Calculated properties

| formula | symmetry | theory | result |
|---|---|---|---|
| alpha-CaCr₂O₄ | - | r2SCAN+U | average Bader charge of Ca 1.61 e; average Bader charge of Cr 1.82 e; average Bader charge of O -1.31 e |
| AgMoBrCl6 | P1 | r2SCAN+rVV10 | mean Bader basin volume V_Bader of Ag 22.4 Å3; mean Bader basin volume V_Bader of Mo 11.1 Å3; mean Bader basin volume V_Bader of Br 34.5 Å3; mean Bader basin volume V_Bader of Cl 27.8 Å3 |